First-principles data

Q: What does r2SCAN shifted to the HSE06 gap give for DyO8Rb3Ta2 in P-3m1?
A: The ordinary refractive index at 589 nm is 1.76 and the refractive index along the c axis at 589 nm is 1.81.

Task: estimate the r2SCAN+rVV10 shifted to the HSE06 gap result for C15H16N2 in P-1.
Answer: n at 589 nm along the indicatrix axis 38° from the crystallographic c axis 1.64, index of refraction at 17° to the b-axis for a wavelength of 589 nm 1.83 and principal refractive index at 589 nm (39° from a) 2.18